Computed values

[HSE06 on r2SCAN geometries] a-InGaZnO (In:Ga:Zn = 3:1:2), O vacancy holding one H (charge 0; as H on metal; the missing O was bonded to 3 In and 1 Ga; nearest metals In at 2.0 Å, Ga at 2.1 Å, In at 2.2 Å, In at 2.3 Å and Zn at 3.2 Å) (remark: not checked against measurements; a learned potential made the glass; it may ionize in a larger cell; this form is never the stable one in HSE06): In, Ga and H hyperfine-induced ESR width (SD of the full spectrum about its centre) = 329.5 mT, square root of the second central moment of the full EPR spectrum due to In, Ga and H hyperfine interactions without the nucleus contributing most = 211.0 mT, spin PR (fraction of the ~170-atom supercell) = 0.052
[HSE06 on r2SCAN geometries] amorphous GaZnO_x (Ga/Zn = 5/1), O vacancy (charge +1; the missing O was bonded to 3 Ga; nearest metals Ga at 1.6 Å, Ga at 2.0 Å, Ga at 2.1 Å, Zn at 3.1 Å and Ga at 3.1 Å) (remark: not checked against measurements; a learned potential made the glass; this form is never the stable one in HSE06): In, Ga and H hyperfine-induced ESR width (SD of the full spectrum about its centre) = 131.7 mT, square root of the second central moment of the full EPR spectrum due to In, Ga and H hyperfine interactions without the nucleus contributing most = 6.9 mT, spin PR (fraction of the ~170-atom supercell) = 0.024
[HSE06 on r2SCAN geometries] amorphous In-Ga oxide (In:Ga = 1:5), O vacancy (charge +1; the missing O was bonded to 2 In and 2 Ga; nearest metals Ga at 2.1 Å, In at 2.2 Å, In at 2.2 Å, Ga at 2.6 Å and Ga at 3.1 Å) (remark: not checked against measurements; a learned potential made the glass; this form is never the stable one in HSE06): In, Ga and H hyperfine-induced ESR width (SD of the full spectrum about its centre) = 255.0 mT, square root of the second central moment of the full EPR spectrum due to In, Ga and H hyperfine interactions without the nucleus contributing most = 138.5 mT, spin PR (fraction of the ~180-atom supercell) = 0.060
[r2SCAN] amorphous In-Ga-Zn oxide (In:Ga:Zn = 1:2:1), O vacancy holding one H (charge 0; as H on metal; the missing O was bonded to 3 In and 1 Ga; nearest metals Ga at 2.2 Å, In at 2.4 Å, In at 2.5 Å, In at 2.6 Å and Zn at 3.1 Å) (remark: not checked against measurements; a learned potential made the glass; it may ionize in a larger cell; this form is never the stable one in HSE06): In, Ga and H hyperfine-induced ESR width (SD of the full spectrum about its centre) = 726.5 mT, square root of the second central moment of the full EPR spectrum due to In, Ga and H hyperfine interactions without the nucleus contributing most = 33.0 mT, spin PR (fraction of the ~170-atom supercell) = 0.033
[r2SCAN] a-InGaZnO (In:Ga:Zn = 1:3:6), O vacancy (charge +1; the missing O was bonded to 1 Ga and 3 Zn; nearest metals Ga at 1.8 Å, Zn at 1.9 Å, Zn at 2.1 Å, Zn at 2.6 Å and Ga at 3.1 Å) (remark: not checked against measurements; a learned potential made the glass; this form is never the stable one in HSE06): In, Ga and H hyperfine-induced ESR width (SD of the full spectrum about its centre) = 26.2 mT, square root of the second central moment of the full EPR spectrum due to In, Ga and H hyperfine interactions without the nucleus contributing most = 12.2 mT, spin PR (fraction of the ~150-atom supercell) = 0.070
[LAK on r2SCAN geometries] amorphous InGaO_x (In/Ga = 1/1), O vacancy (charge +1; the missing O was bonded to 2 In and 1 Ga; nearest metals Ga at 1.7 Å, In at 1.9 Å, In at 2.7 Å, Ga at 3.1 Å and Ga at 3.2 Å) (remark: not checked against measurements; a learned potential made the glass; this form is never the stable one in HSE06): In, Ga and H hyperfine-induced ESR width (SD of the full spectrum about its centre) = 138.4 mT, square root of the second central moment of the full EPR spectrum due to In, Ga and H hyperfine interactions without the nucleus contributing most = 55.6 mT, spin PR (fraction of the ~180-atom supercell) = 0.042
[LAK on r2SCAN geometries] amorphous Ga-Zn oxide (Ga:Zn = 1:1), O vacancy (charge +1; the missing O was bonded to 1 Ga and 2 Zn; nearest metals Ga at 1.6 Å, Zn at 1.6 Å, Zn at 2.5 Å, Ga at 3.3 Å and Ga at 3.3 Å) (remark: not checked against measurements; a learned potential made the glass; this form is never the stable one in HSE06): In, Ga and H hyperfine-induced ESR width (SD of the full spectrum about its centre) = 50.8 mT, square root of the second central moment of the full EPR spectrum due to In, Ga and H hyperfine interactions without the nucleus contributing most = 2.6 mT, spin PR (fraction of the ~160-atom supercell) = 0.047
[LAK on r2SCAN geometries] amorphous InZnO_x (In/Zn = 2/1), O vacancy holding one H (charge 0; as H on metal; the missing O was bonded to 3 In; nearest metals In at 1.7 Å, Zn at 2.4 Å, In at 2.5 Å, Zn at 2.5 Å and Zn at 3.2 Å) (remark: not checked against measurements; a learned potential made the glass; the structure isn't a minimum in HSE06; it may ionize in a larger cell; this form is never the stable one in HSE06): In, Ga and H hyperfine-induced ESR width (SD of the full spectrum about its centre) = 368.5 mT, square root of the second central moment of the full EPR spectrum due to In, Ga and H hyperfine interactions without the nucleus contributing most = 18.0 mT, spin PR (fraction of the ~170-atom supercell) = 0.038
[HSE06 on r2SCAN geometries] amorphous GaZnO_x (Ga/Zn = 1/2), interstitial H (charge 0; as H on metal; nearest metals Zn at 1.7 Å, Zn at 1.9 Å, Zn at 2.9 Å, Zn at 3.0 Å and Ga at 3.1 Å) (remark: not checked against measurements; a learned potential made the glass; this form is never the stable one in HSE06): In, Ga and H hyperfine-induced ESR width (SD of the full spectrum about its centre) = 14.6 mT, square root of the second central moment of the full EPR spectrum due to In, Ga and H hyperfine interactions without the nucleus contributing most = 1.5 mT, spin PR (fraction of the ~160-atom supercell) = 0.040
[HSE06 on r2SCAN geometries] a-InGaZnO (In:Ga:Zn = 2:1:3), O vacancy (charge +1; the missing O was bonded to 1 In, 1 Ga and 2 Zn; nearest metals Ga at 1.8 Å, Zn at 2.2 Å, Zn at 2.3 Å, In at 2.5 Å and Zn at 3.5 Å) (remark: not checked against measurements; a learned potential made the glass; this form is never the stable one in HSE06): In, Ga and H hyperfine-induced ESR width (SD of the full spectrum about its centre) = 58.4 mT, square root of the second central moment of the full EPR spectrum due to In, Ga and H hyperfine interactions without the nucleus contributing most = 10.6 mT, spin PR (fraction of the ~160-atom supercell) = 0.047
[r2SCAN] amorphous InGaO_x (In/Ga = 2/1), O vacancy holding one H (charge 0; as H on metal; the missing O was bonded to 2 In and 1 Ga; nearest metals In at 1.9 Å, In at 2.0 Å, Ga at 2.7 Å, In at 3.4 Å and In at 3.6 Å) (remark: not checked against measurements; a learned potential made the glass; it may ionize in a larger cell; this form is never the stable one in HSE06): In, Ga and H hyperfine-induced ESR width (SD of the full spectrum about its centre) = 93.2 mT, square root of the second central moment of the full EPR spectrum due to In, Ga and H hyperfine interactions without the nucleus contributing most = 31.0 mT, spin PR (fraction of the ~180-atom supercell) = 0.032
[LAK on r2SCAN geometries] a-InGaZnO (In:Ga:Zn = 1:1:4), O vacancy (charge +1; the missing O was bonded to 4 Zn; nearest metals Zn at 2.0 Å, Zn at 2.1 Å, Zn at 2.2 Å, Zn at 3.2 Å and Zn at 3.3 Å) (remark: not checked against measurements; a learned potential made the glass; this form is never the stable one in HSE06): In, Ga and H hyperfine-induced ESR width (SD of the full spectrum about its centre) = 10.4 mT, square root of the second central moment of the full EPR spectrum due to In, Ga and H hyperfine interactions without the nucleus contributing most = 7.3 mT, spin PR (fraction of the ~160-atom supercell) = 0.073
[LAK on r2SCAN geometries] amorphous InGaZnO4 cooled from the melt at 270 K/ps, O vacancy (charge +1; the missing O was bonded to 1 In, 1 Ga and 2 Zn; nearest metals Ga at 1.9 Å, In at 2.2 Å, Zn at 2.4 Å, Zn at 2.6 Å and Ga at 3.4 Å) (remark: not checked against measurements; a learned potential made the glass; this form is never the stable one in HSE06): In, Ga and H hyperfine-induced ESR width (SD of the full spectrum about its centre) = 91.0 mT, square root of the second central moment of the full EPR spectrum due to In, Ga and H hyperfine interactions without the nucleus contributing most = 30.5 mT, spin PR (fraction of the ~170-atom supercell) = 0.040
[LAK on r2SCAN geometries] amorphous In-Ga-Zn oxide (In:Ga:Zn = 5:1:3), O vacancy (charge +1; the missing O was bonded to 2 In, 1 Ga and 1 Zn; nearest metals In at 2.1 Å, Zn at 2.3 Å, In at 2.6 Å, In at 3.2 Å and Ga at 3.2 Å) (remark: not checked against measurements; a learned potential made the glass; it may ionize in a larger cell; this form is never the stable one in HSE06): In, Ga and H hyperfine-induced ESR width (SD of the full spectrum about its centre) = 425.2 mT, square root of the second central moment of the full EPR spectrum due to In, Ga and H hyperfine interactions without the nucleus contributing most = 21.0 mT, spin PR (fraction of the ~170-atom supercell) = 0.041
[r2SCAN] a-InGaZnO (In:Ga:Zn = 1:3:2), interstitial H (charge 0; as H on metal; nearest metals Zn at 1.7 Å, Zn at 1.9 Å, Zn at 2.7 Å, In at 2.8 Å and Zn at 2.8 Å) (remark: not checked against measurements; a learned potential made the glass; this form is never the stable one in HSE06): In, Ga and H hyperfine-induced ESR width (SD of the full spectrum about its centre) = 14.6 mT, square root of the second central moment of the full EPR spectrum due to In, Ga and H hyperfine interactions without the nucleus contributing most = 3.2 mT, spin PR (fraction of the ~170-atom supercell) = 0.047
[HSE06 on r2SCAN geometries] a-InGaZnO (In:Ga:Zn = 1:1:2), O vacancy holding one H (charge 0; with one electron trapped on metals) (remark: not checked against measurements; a learned potential made the glass; such forms are almost never the stable ones; most sites may ionize in a larger cell): total In, Ga and H hyperfine broadening of the ESR signal (1σ), average of 12 sites = 339.8 mT, total In, Ga and H hyperfine broadening of the ESR signal (1σ), lowest of 12 sites = 19.4 mT, square root of the second central moment of the full In, Ga and H EPR hyperfine pattern, maximum over 12 sites = 663.7 mT, standard deviation (1σ) across 12 sites of the overall rms ESR linewidth from In, Ga and H hyperfine coupling = 219.3 mT
[r2SCAN] amorphous InZnO_x (In/Zn = 1/2), O vacancy (charge +1; the missing O was bonded to 3 Zn; nearest metals Zn at 1.7 Å, Zn at 1.8 Å, Zn at 2.1 Å, Zn at 2.9 Å and Zn at 3.2 Å) (remark: not checked against measurements; a learned potential made the glass; it may ionize in a larger cell; this form is never the stable one in HSE06): In, Ga and H hyperfine-induced ESR width (SD of the full spectrum about its centre) = 16.0 mT, square root of the second central moment of the full EPR spectrum due to In, Ga and H hyperfine interactions without the nucleus contributing most = 12.3 mT, spin PR (fraction of the ~160-atom supercell) = 0.068
[r2SCAN] a-InGaZnO (In:Ga:Zn = 3:2:1), O vacancy holding one H (charge 0; as H on metal; the missing O was bonded to 3 In; nearest metals In at 2.0 Å, In at 2.3 Å, In at 2.5 Å, In at 3.0 Å and In at 3.5 Å) (remark: not checked against measurements; a learned potential made the glass; it may ionize in a larger cell; this form is never the stable one in HSE06): In, Ga and H hyperfine-induced ESR width (SD of the full spectrum about its centre) = 311.7 mT, square root of the second central moment of the full EPR spectrum due to In, Ga and H hyperfine interactions without the nucleus contributing most = 170.9 mT, spin PR (fraction of the ~170-atom supercell) = 0.060
[HSE06 on r2SCAN geometries] amorphous GaZnO_x (Ga/Zn = 2/1), O vacancy holding one H (charge 0; as H on metal; the missing O was bonded to 3 Ga; nearest metals Ga at 1.7 Å, Ga at 1.7 Å, Ga at 2.0 Å, Ga at 3.3 Å and Zn at 3.4 Å) (remark: not checked against measurements; a learned potential made the glass; this form is never the stable one in HSE06): In, Ga and H hyperfine-induced ESR width (SD of the full spectrum about its centre) = 125.1 mT, square root of the second central moment of the full EPR spectrum due to In, Ga and H hyperfine interactions without the nucleus contributing most = 17.9 mT, spin PR (fraction of the ~170-atom supercell) = 0.027
[r2SCAN] amorphous GaZnO_x (Ga/Zn = 1/5), O vacancy (charge +1; the missing O was bonded to 4 Zn; nearest metals Zn at 1.8 Å, Zn at 2.0 Å, Zn at 2.2 Å, Zn at 2.7 Å and Zn at 3.6 Å) (remark: not checked against measurements; a learned potential made the glass; this form is never the stable one in HSE06): In, Ga and H hyperfine-induced ESR width (SD of the full spectrum about its centre) = 0.4 mT, square root of the second central moment of the full EPR spectrum due to In, Ga and H hyperfine interactions without the nucleus contributing most = 0.3 mT, spin PR (fraction of the ~150-atom supercell) = 0.080
[HSE06 on r2SCAN geometries] amorphous Ga2O3 (a-Ga2O3), O vacancy holding one H (charge 0; as H on metal; the missing O was bonded to 3 Ga; nearest metals Ga at 1.7 Å, Ga at 1.9 Å, Ga at 2.1 Å, Ga at 2.8 Å and Ga at 3.1 Å) (remark: not checked against measurements; a learned potential made the glass; this form is never the stable one in HSE06): In, Ga and H hyperfine-induced ESR width (SD of the full spectrum about its centre) = 113.0 mT, square root of the second central moment of the full EPR spectrum due to In, Ga and H hyperfine interactions without the nucleus contributing most = 50.7 mT, spin PR (fraction of the ~180-atom supercell) = 0.038
[r2SCAN] a-InGaZnO (In:Ga:Zn = 2:3:1), O vacancy (charge +1; the missing O was bonded to 2 Ga and 1 Zn; nearest metals Ga at 1.8 Å, Zn at 2.0 Å, In at 2.5 Å, Ga at 3.0 Å and Zn at 3.2 Å) (remark: not checked against measurements; a learned potential made the glass; it may ionize in a larger cell; this form is never the stable one in HSE06): In, Ga and H hyperfine-induced ESR width (SD of the full spectrum about its centre) = 90.0 mT, square root of the second central moment of the full EPR spectrum due to In, Ga and H hyperfine interactions without the nucleus contributing most = 33.2 mT, spin PR (fraction of the ~170-atom supercell) = 0.039
[r2SCAN] a-InGaZnO (In:Ga:Zn = 3:1:1), O vacancy (charge +1; the missing O was bonded to 3 In; nearest metals In at 2.1 Å, In at 2.1 Å, In at 2.1 Å, Ga at 3.5 Å and In at 3.8 Å) (remark: not checked against measurements; a learned potential made the glass; this form is never the stable one in HSE06): In, Ga and H hyperfine-induced ESR width (SD of the full spectrum about its centre) = 153.8 mT, square root of the second central moment of the full EPR spectrum due to In, Ga and H hyperfine interactions without the nucleus contributing most = 95.7 mT, spin PR (fraction of the ~170-atom supercell) = 0.078
[r2SCAN] a-InGaZnO (In:Ga:Zn = 4:1:1), interstitial H (charge 0; as H on metal; nearest metals Zn at 1.8 Å, Zn at 2.3 Å, Zn at 2.3 Å, Ga at 2.3 Å and Ga at 2.5 Å) (remark: not checked against measurements; a learned potential made the glass; the structure isn't a minimum in HSE06; this form is never the stable one in HSE06): In, Ga and H hyperfine-induced ESR width (SD of the full spectrum about its centre) = 16.7 mT, square root of the second central moment of the full EPR spectrum due to In, Ga and H hyperfine interactions without the nucleus contributing most = 3.3 mT, spin PR (fraction of the ~170-atom supercell) = 0.034
[r2SCAN] amorphous In-Zn oxide (In:Zn = 1:3), interstitial H (charge 0; as H on metal; nearest metals Zn at 1.9 Å, Zn at 2.2 Å, Zn at 2.7 Å, Zn at 2.7 Å and Zn at 2.9 Å) (remark: not checked against measurements; a learned potential made the glass; this form is never the stable one in HSE06): In, Ga and H hyperfine-induced ESR width (SD of the full spectrum about its centre) = 20.0 mT, square root of the second central moment of the full EPR spectrum due to In, Ga and H hyperfine interactions without the nucleus contributing most = 5.9 mT, spin PR (fraction of the ~150-atom supercell) = 0.031
[HSE06 on r2SCAN geometries] amorphous In-Ga-Zn oxide (In:Ga:Zn = 5:1:6), O vacancy (charge +1; the missing O was bonded to 1 In and 3 Zn; nearest metals In at 1.6 Å, Zn at 2.0 Å, Zn at 2.2 Å, Zn at 2.6 Å and Zn at 3.0 Å) (remark: not checked against measurements; a learned potential made the glass; this form is never the stable one in HSE06): In, Ga and H hyperfine-induced ESR width (SD of the full spectrum about its centre) = 293.3 mT, square root of the second central moment of the full EPR spectrum due to In, Ga and H hyperfine interactions without the nucleus contributing most = 6.4 mT, spin PR (fraction of the ~160-atom supercell) = 0.048
[HSE06 on r2SCAN geometries] amorphous InGaO_x (In/Ga = 1/2), O vacancy (charge +1; the missing O was bonded to 2 In and 1 Ga; nearest metals Ga at 1.7 Å, In at 2.0 Å, In at 2.3 Å, Ga at 3.4 Å and Ga at 3.4 Å) (remark: not checked against measurements; a learned potential made the glass; this form is never the stable one in HSE06): In, Ga and H hyperfine-induced ESR width (SD of the full spectrum about its centre) = 149.9 mT, square root of the second central moment of the full EPR spectrum due to In, Ga and H hyperfine interactions without the nucleus contributing most = 54.1 mT, spin PR (fraction of the ~180-atom supercell) = 0.044
[HSE06 on r2SCAN geometries] amorphous InZnO_x (In/Zn = 5/1), O vacancy (charge +1; the missing O was bonded to 4 In; nearest metals In at 1.9 Å, In at 2.1 Å, In at 2.4 Å, In at 2.9 Å and In at 3.7 Å) (remark: not checked against measurements; a learned potential made the glass; it may ionize in a larger cell; this form is never the stable one in HSE06): In, Ga and H hyperfine-induced ESR width (SD of the full spectrum about its centre) = 345.2 mT, square root of the second central moment of the full EPR spectrum due to In, Ga and H hyperfine interactions without the nucleus contributing most = 58.4 mT, spin PR (fraction of the ~170-atom supercell) = 0.046
[r2SCAN] a-InGaZnO (In:Ga:Zn = 2:1:1), O vacancy (charge +1; the missing O was bonded to 1 In, 1 Ga and 1 Zn; nearest metals Ga at 1.8 Å, In at 2.3 Å, Zn at 2.6 Å, Ga at 3.4 Å and Zn at 3.5 Å) (remark: not checked against measurements; a learned potential made the glass; it may ionize in a larger cell; this form is never the stable one in HSE06): In, Ga and H hyperfine-induced ESR width (SD of the full spectrum about its centre) = 89.4 mT, square root of the second central moment of the full EPR spectrum due to In, Ga and H hyperfine interactions without the nucleus contributing most = 53.0 mT, spin PR (fraction of the ~170-atom supercell) = 0.045